Calculated properties

compound, space group, theory, remark, strong-absorption edge at α = 10 × 10⁴ cm⁻¹ [eV]
Tl2SnSeTe, P2_1/m, r²SCAN, doubtful, 1.264